Simulation summary

PBEsol predicts that aluminum-site gallium (GaAl) (next to 1 Ag, 6 Al and 5 Cu) in Ag3Al5Cu2 (space group Cm) (1 in 15) has a DOS within ~0.4 eV of EF of 0.264 states/eV per atom.